ScSi (131) surface in Cmcm, outer planes as cut: Sc/Sc/Si2/Sc at depths of 0.0/1.4/1.7/2.1 Å, axes: 4.0 × 9.9 × 3.7 Å
functional: rev-vdW-DF2
remark: not checked against measurements
surface energy γ (at mid-range chemical potentials): 2.13 J/m^2
surface energy γ (Si-poor limit): 1.88 J/m^2
surface energy γ (Si-rich limit): 2.39 J/m^2

diamond cubic Si, Au–O defect pair (Au$_\text{Si}$–O$_\text{i}$), charge 0, Cs symmetry, local vibrational mode: the highest of 2, an asymmetric Si-O-Si stretch
functional: HSE06 at r²SCAN's lattice
vibrational wavenumber in the harmonic approximation using a cell with 64 sites and a single k point: 1086 1/cm

Cu in Fm-3m, interstitial H paired with Zr substituting for Cu, supercell of 108 sites, pair distance 4.07 Å, 1 shared host neighbour, H with 6 neighbouring Cu
functional: r2SCAN meta-GGA
remark: not checked against measurements
E$_{b}$ (positive if bound): 0.023 eV

antiparallel HfSe$_{2}$ bilayer at the midpoint of the sliding path from AbC AcB to AbC BaC, P = 8 GPa along the layer normal, ABC notation starting at the bottom, uppercase for anion sites
functional: HSE06-D3(BJ) on r²SCAN+rVV10 geometries
remark: not checked against measurements; sensitive to the layer spacing, which this method didn't relax
H − H(AbC AcB): 72.74 meV per unit cell

lone Ir ad-atom on Ti(0001)
functional: DFT (PBEsol)
remark: the program warned about an electronic state
nearest-neighbour distance to Ti at the saddle point for the most facile hop: 2.31 Å
height above the topmost atom of the clean surface at the saddle point of the lowest-barrier hop: 1.64 Å
magnitude of the adatom's Hirshfeld spin moment at the transition state of the lowest-barrier hop: 0.00 μB

amorphous indium-gallium oxide (3:1 In:Ga), In atom (bonded to 5 O and 1 H; to 6 O without the defect; 2.27 Å from the defect) at interstitial H (charge -1; as H on metal; nearest metals Ga at 1.5 Å, In at 2.3 Å, In at 2.5 Å, In at 3.3 Å and Ga at 3.4 Å)
functional: r2SCAN meta-GGA
remark: not checked against measurements; a learned potential made the glass; usually not the lowest form at this charge; includes a lasting rearrangement of the glass; without the cell's charged background, about 0.2 eV higher per unit of positive charge; with the core hole its sign may differ
initial-state In 1s core-level binding energy shift relative to the In average in the defect-free film: 0.11 eV
initial-state In 1s core-level binding energy shift relative to the same atom in the defect-free structure: -0.09 eV

monoclinic HfO2 in P21/c, N on O's site next to N on O's site, charge +1, spin 1/2, on the O site with 3 Hf at a mean 2.08 Å and the O site with 3 Hf at a mean 2.08 Å, about C1 symmetry, nucleus: Hf with 5 O at 2.09 to 2.17 Å and 2 N at 2.10 to 2.19 Å, 2.1 Å from the atom with the most spin
functional: HSE06 hybrid DFT
remark: the isotropic part lacks core polarization
smallest-magnitude principal value of the ¹⁷⁷Hf hyperfine tensor: -7.22 MHz
intermediate-magnitude principal value of the ¹⁷⁷Hf hyperfine tensor: -11.6 MHz
hafnium-177 hyperfine interaction tensor eigenvalue farthest from zero: -12.3 MHz

Gd-doped wurtzite GaN with Gd on 16.7% of cation sites, (0001)-oriented film at 0% epitaxial strain, biaxial, one Ga$_{40}$Gd$_{8}$N$_{48}$ special quasirandom structure, uniform switching through the hexagonal layered (h-BN-type) phase
functional: r2SCAN meta-GGA
remark: the same calculation in r2SCAN+rVV10 missed its lab check; real films switch at far lower fields
intrinsic coercive field from the maximum slope of the switching path, forward: 37.3 MV/cm
intrinsic coercive field for backward switching, from the steepest slope of the energy path: 36.9 MV/cm

a (001) superlattice of rutile TiO2 and SnO2, 1 and 3 cation planes in turn, stress-free, space group Cmmm, the ideal rutile cell's axes a ≤ b
functional: DFT (PBEsol)
remark: not checked against measurements
lattice parameter a: 4.722 Å
unit-cell dimension b: 4.722 Å
c: 3.153 Å
formula unit volume V$_{fu}$: 35.16 Å^3
max(abs(α − 90°), abs(β − 90°), abs(γ − 90°)): 0.1 °

single gas-phase pair of neutral Be and Hf atoms, lowest state found, E(AB) − E(A) − E(B)
functional: scalar-relativistic MP2
remark: not checked against measurements
interaction energy at a separation of 0.15 Å: 8585.1 eV
interaction energy at a separation of 0.2 Å: 4735.1 eV
interaction energy at a separation of 0.25 Å: 2863.3 eV
interaction energy at a separation of 0.3 Å: 1861.1 eV
interaction energy at a separation of 0.35 Å: 1266.4 eV
interaction energy at a separation of 0.4 Å: 884.6 eV

coherently strained Ni on Au(100)
functional: rev-vdW-DF2
remark: the same calculation in r2SCAN+rVV10 missed its lab check on wetting; the program warned about an electronic state
average energy per atom to desorb the whole first monolayer as free atoms: 3.92 eV

CHNH* → HCN* + H* on Rh(111)
functional: RPBE//rev-vdW-DF2
reaction barrier measured from the adsorbed reactant: 1.18 eV

hydroxylated (0001) surface of α-Al$_{2}$O$_{3}$ with a bridging OH density of 15.3 nm⁻², reaction O-H* + O-SiH2(NHtBu)* → (O)2SiH2* + tBuNH2 (later ligand exchange; following O-H* + SiH2(NHtBu)2 → O-SiH2(NHtBu)* + tBuNH2; the grafted Si is bonded to one O of the surface), 1.37 nm² slab cell
functional: transition-state theory on ωB97M-V//r²SCAN+rVV10
remark: r2SCAN+rVV10 missed its lab check on barriers; a higher saddle may lie on the way
log10[k(100 °C)/s⁻¹]: 0.2
log10[k(200 °C)/s⁻¹]: 2.8
log10[k(300 °C)/s⁻¹]: 4.4
log10[k(400 °C)/s⁻¹]: 5.6

(0001) surface of β-Si$_{3}$N$_{4}$ bearing 6.0 NH$_{2}$ and 6.0 NH per square nanometer, band of the N-H stretch of hydrogen-bonded NH2 bonded to Si (one mode per cell) at the reacting site after the step N-H* + Hf(NMe2)4 → N-Hf(NMe2)3* + HNMe2, lateral cell size 1.5 nm²
functional: rev-vdW-DF2
remark: such values missed their lab check in r2SCAN+rVV10; the product may have lower forms
harm. freq.: 3267 1/cm

the gas-phase ligand exchange Pt(MeCp)(CH3)3 + AlCl3 → Pt(CH3)3Cl + Al(MeCp)Cl2
functional: transition-state theory with Eckart tunneling on r²SCAN-D4//ωB97X-D3(BJ)
remark: not checked against measurements; in ωB97M-V at 300 °C it's limited by the products' separation, so only an upper bound; overstated, as the saddle lies below the reactants
log₁₀[k$_{∞}$(100 °C)/(cm³ molec⁻¹ s⁻¹)]: -20.1
log₁₀[k$_{∞}$(200 °C)/(cm³ molec⁻¹ s⁻¹)]: -17.6
log₁₀[k$_{∞}$(300 °C)/(cm³ molec⁻¹ s⁻¹)]: -15.9
log₁₀[k$_{∞}$(400 °C)/(cm³ molec⁻¹ s⁻¹)]: -14.8

Ga on Se's site in free-standing monolayer 2H-MoSe2
functional: dielectric-dependent range-separated hybrid r²SCAN
remark: such values missed their lab check
trap level E$_{t}$ − E$_{v}$ (0/+): 0.58 eV
trap depth E$_{c}$ − E$_{t}$ (0/+): 1.85 eV
ε(+1/0) − E$_{vac}$: -5.40 eV
trap level E$_{t}$ − E$_{v}$ (−/0): 1.43 eV
trap depth E$_{c}$ − E$_{t}$ (−/0): 1.00 eV
ε(0/-1) − E$_{vac}$: -4.55 eV

beta-Ga$_{2}$O$_{3}$ in C2/m, N substituting for O, charge 0, spin 1/2, on the O site with 3 Ga at a mean 1.87 Å, about Cs symmetry, nucleus: O with 3 Ga at 1.84 to 1.95 Å, 2.99 Å from the atom with the most spin, mean of 2 alike
functional: PBEsol on HSE06 geometries
¹⁷O A$_{iso}$: -0.21 MHz
A$_{dip}$(¹⁷O) (A∥ = A$_{iso}$ + 2A_dip): -2.45 MHz
eQV_zz/h at the ¹⁷O nucleus: 5.14 MHz
net unpaired spin inside the atomic Voronoi polyhedron: 0.013 electrons

substitutional N on the O site in amorphous In-Ga-O (In:Ga = 1:2), O site with d(O–Ga) = 1.84 Å and d(O–In) = 2.11, 2.19 Å in the defect-free cell
functional: r2SCAN meta-GGA
remark: a learned potential made the glass; not checked against measurements, and a related check on crystals missed; one site in one model
O vacancy filling energy relative to ½N$_{2}$ (q = 0 empty, q = -1 filled, E$_{F}$ at the CBM, negative if exothermic): 0.08 eV
O vacancy filling energy relative to ½N$_{2}$ (q = +2 empty, q = -1 filled, E$_{F}$ at the CBM, negative if exothermic): -0.98 eV

clean NiAl(110) slab, O atom (bonded to C, and to Al of the surface; accepting an H bond from O) of intact adsorbed hexafluoroacetylacetone (enol), areal coverage of 1.08 per square nanometer
functional: RPBE ΔSCF on r²SCAN+rVV10 geometries
remark: its lab check passed, but had no case like this
O 1s core-level binding energy relative to E$_{F}$ (calibrated against one experimental peak): 531.15 eV

gas-phase reaction Ir(CO)3(NO) → Ir(CO)3 + NO
functional: ωB97M-V//PBE0-D3(BJ)
remark: not checked against measurements; unsure, as CCSD(T) disagrees
enthalpy of bond dissociation at 298 K: 154.6 kJ mol⁻¹
free energy change ΔG for the reaction at 298 K, 1 bar: 101 kJ mol⁻¹
free energy change ΔG for the reaction at 500 K, 1 bar: 64 kJ mol⁻¹
free energy change ΔG for the reaction at 700 K, 1 bar: 27 kJ mol⁻¹

an Al dangling bond (backed by three N) near the interface of Si3N4 on the polar faces of Al0.25Ga0.75N, 0.7 Å into the Al0.25Ga0.75N from interface 1, the metal face, (0001), of Al0.25Ga0.75N against Si3N4, total charge 0, reaction: among the atoms of Al-H + HF, a step that breaks Al-H and N-H and forms H-H
functional: HSE06 + transition-state theory with a kT/h prefactor
remark: one path at one site in one model; a more direct path may be much lower; not checked against measurements
log10 of the ZPE-corrected forward rate constant in s⁻¹ at 125 °C: 10.1
log10 of the ZPE-corrected forward rate constant in s⁻¹ at 400 °C: 11.5
log10 of the reverse-reaction rate per second with zero-point vibrational energy correction, 125 °C: 7.0
log10 of the reverse-reaction rate per second with zero-point vibrational energy correction, 400 °C: 9.6

gaseous tetraethoxohafnium (Hf(OEt)4), C atom (bonded to 2 H, O and C; one of 4 alike), free molecule
functional: r²SCAN ΔSCF on r²SCAN+rVV10 geometries
remark: its lab check passed, but lacked some of these elements
E$_{B}$(C 1s) (E$_{vac}$ = 0, calibrated to one experimental line): 291.82 eV
C 1s core-level shift with respect to C bound to 4 H atoms in gaseous CH$_{4}$: 0.97 eV
C 1s initial-state shift vs. C bound to 4 H in CH$_{4}$(g): 1.74 eV
final-state contribution to the C 1s core-level shift relative to C bonded to 4 H in gas-phase CH$_{4}$: -0.77 eV

4H-SiC in P63mc, Cr on Si's site, 4H polytype, charge 0, spin 1, on the quasi-cubic site of Si, about C3v symmetry, nucleus: Cr with 4 C at 1.94 to 1.97 Å, part of the defect and with the most spin
functional: r²SCAN on HSE06 geometries
remark: not checked against measurements
⁵³Cr quadrupole coupling constant: -3.16 MHz

hydroxylated bixbyite In$_{2}$O$_{3}$(111) surface bearing 3.4 bridging OH/nm², after 1.1 OH/nm² were substituted by F, reaction OH(surface) + HF(g) → F(surface) + H2O(g), lateral cell area of 1.78 nm²
functional: r²SCAN+rVV10
remark: not checked against measurements
mean energy change of the reaction on going from zero to this coverage: -0.41 eV
ΔE$_{r}$ averaged over the coverage interval starting at 0.6 nm⁻² and ending at this coverage: -0.40 eV